{"compound": "Mg2TiO4", "space_group": "Pbam", "method": "DFT (r2SCAN)", "lattice constant a [Å]": 5.089, "lattice constant b [Å]": 9.531, "lattice constant c [Å]": 2.941}
{"compound": "AlGa2CrO6", "space_group": "R3", "method": "DFT (r2SCAN)", "lattice constant a [Å]": 4.933, "lattice constant c [Å]": 13.34}
{"compound": "La2AsSb", "space_group": "C2/m", "method": "DFT (PBEsol)", "lattice constant a [Å]": 6.289, "lattice constant b [Å]": 6.283, "lattice constant c [Å]": 6.297, "density [g/cm³]": 6.335, "mean distance to the nearest neighbour [Å]": 3.141, "mean distance from Sb to its 6 nearest neighbours [Å]": 3.145}
{"compound": "MnZr3Sc3As2", "space_group": "P31m", "system": "substitutional sodium impurity at the zirconium site, site fraction 1/9", "method": "DFT (r2SCAN)", "lattice constant a [Å]": 7.398, "lattice constant c [Å]": 3.796, "mean distance from the doped site to its 12 nearest neighbours [Å]": 3.087, "change in volume per atom [%]": 0.774}
{"compound": "SnRhZr", "space_group": "P-62c", "system": "substitutional lead impurity at the tin site, site fraction 1/12", "method": "DFT (r2SCAN)", "lattice constant a [Å]": 7.367, "lattice constant c [Å]": 7.300, "mean distance from the doped site to its 4 nearest neighbours [Å]": 2.766, "change in volume per atom [%]": 0.361}
{"compound": "Sn2CGe", "space_group": "Pmc2_1", "method": "DFT (r2SCAN)", "lattice constant a [Å]": 3.910, "lattice constant b [Å]": 6.871, "lattice constant c [Å]": 6.473, "density [g/cm³]": 6.151, "mean distance to the nearest neighbour [Å]": 2.323, "mean distance from Sn to its 2 nearest neighbours [Å]": 2.253}
{"compound": "SnCu2Au2", "space_group": "I4mm", "method": "DFT (r2SCAN)", "lattice constant a [Å]": 3.407, "lattice constant c [Å]": 14.16}
{"compound": "InGa4P2Sb3", "space_group": "Cm", "method": "DFT (r2SCAN)", "lattice constant a [Å]": 7.229, "lattice constant b [Å]": 21.19, "lattice constant c [Å]": 4.193}